reaction Rh(CH2CHCHCH)(Cp)* → Rh(Cp)* + CH2CHCHCH* on Rh(100) by RPBE//rev-vdW-DF2 (remark: this method puts whole depositions too far uphill; an adsorbate's ring lies on the surface, and has nearly left its metal) → reaction energy for separately adsorbed reactants and products -0.90 eV
the reaction Pt(CH2CHCH2)2* → Pt(CH2CHCH2)(CH2CCH2)* + H* on Pt(111) by optB88-vdW//rev-vdW-DF2 (remark: this method puts whole depositions too far uphill) → reaction energy for separately adsorbed reactants and products 0.11 eV
splitting of surface-bound PH into adsorbed hydrogen and phosphorus atoms on Co/Si-terminated CoSi2(110) by rev-vdW-DF2 (remark: not checked against measurements) → reaction energy for separately adsorbed reactants and products -0.41 eV